Computed values

## Pd2Zr (C2/m), ISPIN = 1
r²SCAN results
density: 9.72 g/cm³
cohesive energy: 5.35 eV per atom
N(E_F): 0.456 per eV per atom

## HfO8PoSi2 (I-4m2)
r²SCAN results
density: 6.84 g/cm³
decomposition energy (negative if stable): 30 meV per atom
cohesive energy: 6.11 eV per atom